Calculated properties

Crystal & Space group & System & Functional & Remark & Result \\
\hline
ZrWMo₂S₈ & P-6m2 & neutral sulfur vacancy (V_S) (site 4 of 4), 36-atom cell & DFT-HSE06 & - & near-Fermi-level density of states (DOS, window half-width ≈ 0.4 eV) 0.140 states/eV per atom \\
Ag4Al3 & Cm & (010) surface, 7.4 Å film & DFT-PBEsol & - & near-Fermi-level density of states (DOS, window half-width ≈ 0.2 eV) 0.332 states/eV per atom \\
Ti₃Pt₂NiSi₃ & P3m1 & neutral nickel vacancy (V_Ni), 36-atom cell, from the pure elements & DFT-r2SCAN & - & defect formation energy 2.61 eV \\
Ta₂CrCo₃ & R-3m & substitutional manganese impurity at the cobalt site (Mn_Co), 1 in 12 & HISS & - & near-Fermi-level density of states (DOS, window half-width ≈ 0.4 eV) 0.486 states/eV per atom \\
Na₂Li₂NpO₅(010) & Cm & 6.7 Å film & DFT-HSE06 & - & net magnetization 0.10 μB/atom \\
ZnWN₂ & P6₃/mmc & - & PET-OMat-S (machine-learned potential) & - & mean atomic volume 10.1 Å³ per atom \\
Ca3V2O8 & C2/m & Pt substituting for V, 1 in 8 & DFT-PBEsol & - & net spin magnetisation per cell 3 μB; maximum spin magnetic moment on a single atom 0.924 μB \\
Th₂Pd₂In(100) & P4/mbm & 11.7 Å film & HSE03 & - & near-Fermi-level density of states (DOS, window half-width ≈ 0.2 eV) 0.740 states/eV per atom \\
MgSc₅Ir₄(110) & P4/mmm & 6.6 Å film & DFT-r2SCAN & - & work function Φ 3.92 eV \\
AgCdAlTe₃ & Cm & - & DFT-PBEsol & - & minimum optical phonon frequency ω_min at the Γ point (imaginary modes negative) 29.07 cm⁻¹ \\
Y₂Pt₂Ga₂Sn & P1 & - & DFT-PBEsol & - & formation energy from the elements -0.93 eV per atom \\
LaRhGa₃(100) & I4mm & 8.6 Å film & DFT (LDA) & - & work function Φ 4.15 eV \\
VWTaC3 & P3m1 & Ti substituting for V, 1 in 4 & r2SCAN-L & - & near-Fermi-level density of states (DOS, window half-width ≈ 0.4 eV) 0.448 states/eV per atom \\
lithium ytterbium oxide (LiYbO₂) & - & thin (001)-oriented layer, about 7 Å thick, with Y for the outermost Yb & DFT-HSE06 & 4f levels left out & valence band maximum below the vacuum level 5.56 eV \\
Hf₂Ti₄In₃(100) & C2/m & 20.7 Å film & HSEsol & - & computed band gap 0.00 eV \\
SrAu₂AgGe & Imm2 & - & DFT-r2SCAN & - & formation energy from the elements -0.46 eV per atom \\